r²SCAN+rVV10 predicts that TlMg₂H₂F₇ (space group Amm2, No. 38) has an average volume per atom of 12.4 A^3/atom.